DFT results

## UBN2 (P21/m)
r²SCAN results
atomic volume: 14.1 Å³/atom

## tetragonal FeNi2LiO4 (#139)
r2SCAN+rVV10 results
formation enthalpy: -1.58 eV/atom

## monoclinic CrKCl3 (#9)
r2SCAN+U+rVV10 results
formation enthalpy: -1.72 eV/atom
lab value: CrKCl3 (phase not stated): formation enthalpy = -203.7 kcal/mol

## rhombohedral MnNi2Tl3Cl9 (#160)
r2SCAN+U+rVV10 results
largest site-resolved magnetic moment: 4.40 Bohr magnetons
magnetization: 0.00 T
energy of the lowest non-ferromagnetic order relative to the ferromagnetic state: -42 meV per magnetic atom

## tetragonal Ca2K2OTe2 (#139)
r2SCAN+rVV10 results
magnetic moment: 0.00 μ_B/atom

## rhombohedral Ga6P7H3 (#146)
HSE06 results
calculated smallest direct gap: 2.78 eV

## trigonal Ni5GdH3 (#157)
r²SCAN results
formation enthalpy: -0.20 eV/atom

## cubic BiFrF6 (#225)
r²SCAN results
formation enthalpy: -2.35 eV/atom

## tetragonal Ni2CaSiP2 (#139)
r²SCAN results
magnetic moment: 0.00 μ_B/atom

## trigonal Pd9RuMn2 (#164)
r²SCAN results
atomic volume: 14.9 Å³/atom

## tetragonal AlPtLa (#109)
r²SCAN results
atomic volume: 23.8 Å³/atom

## monoclinic chromium orthovanadate (CrVO4) (#9)
r2SCAN+U results
magnetic moment: 0.50 μ_B/atom

## orthorhombic PdCuBa2O4 (#38)
r2SCAN+rVV10 results
magnetic moment: 0.00 μ_B/atom

## Cu2GeO4 (P4/nmm)
r²SCAN results
formation enthalpy: -1.13 eV/atom

## tetragonal Li2Co2S3O12 (#82)
r2SCAN+U results
calculated smallest direct gap: 4.20 eV

## Ce3ZrO8 (P4/mmm)
r²SCAN results
modulus of elasticity in shear: 83 GPa
E-modulus: 219 GPa